Simulation summary

formula & system & method & remark & ΔE_elec of reaction [eV] & Gibbs free energy of reaction at 200 °C and 1 bar partial pressure of each gas [eV] & Gibbs free energy of reaction at 300 °C and 1 bar partial pressure of each gas [eV] & Gibbs free energy of reaction at 400 °C and 1 bar partial pressure of each gas [eV] \\
\hline
reaction MoF6(g) + 3/4 Si2Cl6(g) + 9/4 H2(g) → Mo(s) + 3/2 SiF4(g) + 9/2 HCl(g) & - & rev-vdW-DF2 & this method missed its lab check, putting depositions too far uphill & -2.73 & -4.11 & -4.40 & -4.68 \\
reaction Ru(CH2CHCHCH2)(PhEt)(g) + 16 O2(g) → Ru(s) + 12 CO2(g) + 8 H2O(g) & PhEt: ethylbenzene & optB88-vdW//rev-vdW-DF2 & this method missed its lab check, putting depositions too far uphill & -66.88 & -68.22 & -68.59 & -68.96 \\
the reaction Rh(CH2CHCH2)(CO)2(g) + 6 HCOOH(g) → Rh(s) + 11 CO(g) + 11/2 H2(g) + 3 H2O(g) & - & RPBE//rev-vdW-DF2 & this method missed its lab check, putting depositions too far uphill & 9.37 & -0.57 & -2.29 & -4.01 \\